Calculated properties

Calculations on HfTaTeSSe₂ in Pm, No. 6 (1 + 1 superlattice) with HSE06 (remark: doubtful: it includes the strain energy of another functional's geometry) yield a ΔEf of -1.08 eV per atom. Calculations on PtAuAl in Cmmm, No. 65 (1 + 1 superlattice) with optPBE-vdW yield a ΔEf of -0.57 eV per atom. Calculations on RbScSe₂ in R3m, No. 160 with OFR2 (remark: doubtful: it includes the strain energy of another functional's geometry) yield a ΔEf of -1.71 eV per atom. With r2SCAN, we obtain for NbAl in P4/mmm, No. 123 a ΔEf of -0.35 eV per atom. With PBEsol, we obtain for Cu₅In in P-62m, No. 189 a ΔEf of 0.01 eV per atom. With MS-PBEl, we obtain for Ru₂Si in Pnma, No. 62 (remark: doubtful: it includes the strain energy of another functional's geometry) a ΔEf of -0.38 eV per atom. Calculations on Hf₃Pt₂Ni in P2₁/m, No. 11 with r2SCAN+rVV10 yield a ΔEf of -0.95 eV per atom. With TM, we obtain for La₂Rh₄Si₄ON in P4/mmm, No. 123 (1 + 1 superlattice) (remark: doubtful: it includes the strain energy of another functional's geometry) a ΔEf of -1.35 eV per atom.